Q: What does r2SCAN-D4//ωB97X-D3(BJ) give for the gas-phase dissociation GaH2(OtBu) → GaH2 + OtBu (remark: not checked against measurements)?
A: The bond dissociation energy at 0 K is 3.88 eV.

Task: estimate the r2SCAN-D4/SMD//B3LYP-D4 result for the aqueous cleavage of the Sb-O bond of Sb(OH)2-OSb(OH)2 (a cluster model of the native oxide of a III-V compound of Sb) by HF with H3O⁺ (associative mechanism, 3 additional explicit waters, preformed etchant complex at 1 mol/L) (remark: this method missed its lab check; rough, as its top isn't a saddle).
Answer: ΔG‡(25 °C, largest rise from reactants or any earlier minimum) 23.6 kJ mol⁻¹ and decadic logarithm of the Eyring–Polanyi rate per bond in s⁻¹ at 25 °C with the pre-formed etchant complex at 1 mol dm⁻³ 8.7